Computed values

HSE03 predicts that ThK₄Se₄ (space group C2/m) has an incompressibility of 19 GPa.
MACE-MPA-0+D3(BJ) (machine-learned potential) gives Ga3AlN3P (space group R3m) (Cm order with 50% unlike pairs) a cell volume per atom of 13.1 Å3/atom.
BEEF-vdW gives Eu2BiSb2 (space group Immm) a density of states N(E) averaged over approximately EF ± 0.2 eV of 1.222 states/eV per atom, a spin polarization P close to the Fermi level of 71.30 % and a maximum atom-resolved spin moment of 6.575 Bohr magnetons.
r2SCAN+D3(BJ)-ATM gives Ag₂LiRbSe₂ (space group C2/m) (remark: doubtful) a conduction-band effective mass of 0.41 m0.